formula, space group, method, imaginary dielectric function ε_2 (interband only) at 0.5 eV, imaginary dielectric function ε_2 (interband only) at 0.75 eV, imaginary dielectric function ε_2 (interband only) at 1 eV, imaginary dielectric function ε_2 (interband only) at 1.25 eV, imaginary dielectric function ε_2 (interband only) at 1.5 eV, imaginary dielectric function ε_2 (interband only) at 2 eV
SrNiZn2Ga, P4/mmm, DFT (r2SCAN), 7.5, 5.9, 9.1, 16, 17, 21